Simulation summary

| crystal | space group | system | theory | remark | result |
|---|---|---|---|---|---|
| Ba2MgSeO6 | Fm-3m | - | mBEEF | doubtful | hole effective mass mh* harmonically averaged over directions 1.465 m₀ |
| tetragonal KAgAl2S4 | I-42m | - | DFT-LDA | - | effective mass of electrons 0.27 m₀ |
| Nowotny–Juza lithium zinc phosphide | - | under biaxial strain of -1% in the (111) plane | r2SCAN meta-GGA | - | energy relative to the unstrained structure 1.800 meV atom⁻¹; mean in-plane stress σ∥ (positive = tensile) -1.827 GPa |
| rhombohedral SrMg2Pt | R3m | - | SevenNet-l3i5 (machine-learned potential) | - | arithmetic mean of the Voigt and Reuss shear moduli 14.85 GPa; Young's modulus (Voigt–Reuss–Hill average) 39.81 GPa; elastic constant C11 69.67 GPa; elastic constant C12 38.97 GPa; elastic constant C13 27.42 GPa; elastic constant C33 53.83 GPa |